Computed values

At the a learned potential level, Hg2FeWO6 (P-1) shows a ΔE (lowest other structure found in a search minus this crystal, both relaxed by MLIP only) of -65 meV atom⁻¹.
According to r²SCAN+rVV10, ScVCO2 (P21/m) has a volume per atom of 10.5 Å³/atom.
At the PBE+U level, Li5Fe3O8 (P2/m) shows a heat of formation of -1.86 eV/atom.
At the r²SCAN+U level, Li2Cr3WO8 (Cc) shows a computed Eg^dir of 1.52 eV.